Computed values

When a Br atom (in Br3Si; bonded to Si; one of 3 alike) of reacted SiBr4 (split into Br3HOSi (with OH from the slab, with no bond to the surface) and Br (on Al)) on amorphous Al2O3 with 7.2 OH groups/nm² (coverage = 0.90/nm2) is calculated with PBEsol ΔSCF on r2SCAN+rVV10 geometries (remark: its lab check passed, but had no case like this; one small patch, and a learned potential made the glass; the surface is metastable, as it has a lower form; other products may be lower), the bromine 3d5/2 ionisation energy referred to the adsorbate-free surface's vacuum level after calibration against a single measured line is 75.18 eV.
When a Br atom (in Br2Si; bonded to Si) of reacted SiBr4 (split into Br2Si (on Ir) and 2 × Br (on Ir)) on pristine iridium (111) substrate (coverage = 0.98/nm2) is calculated with r2SCAN ΔSCF on r2SCAN+rVV10 geometries (remark: its lab check passed, but had no case like this; other products may be lower), the Br 3d5/2 XPS peak position on a Fermi-referenced binding-energy scale calibrated with one measured line is 69.10 eV.